| formula | case | functional | remark | energy with respect to the bulk monoclinic (P21/c) phase and isolated H₂O at 0 K [meV per cation] |
|---|---|---|---|---|
| free-standing (101) slab of tetragonal (P42/nmc) Hf₀.₅Zr₀.₅O₂ with 5 cation layers | indexed on a 3.6 × 3.6 × 5.2 Å cell, Hf and Zr in alternate planes, with 3 H2O taken up on each face per 45 Å² cell | r2SCAN on r2SCAN+rVV10 geometries | not checked against measurements; it may have no barrier to the lower form; only metastable | 98.3 |